Computed values

r2SCAN+rVV10 run on adsorbate-free Si(100) with buckled Si-Si dimers in a p(2×2) arrangement, surface Si atom (bonded to 3 Si, and to N of the adsorbate; 0.2 Å below the adsorbate-free surface's top heavy atom) beside reacted SiH3(NEt2) (split into SiH3 (on Si) and C4H10N (on Si)), areal coverage of 0.85 per square nanometer (remark: other products may be lower) finished: smallest bond length d(Si–Si) = 2.36 Å, largest bonded Si–Si distance = 2.42 Å, silicon–nitrogen bond distance to the adsorbate = 1.72 Å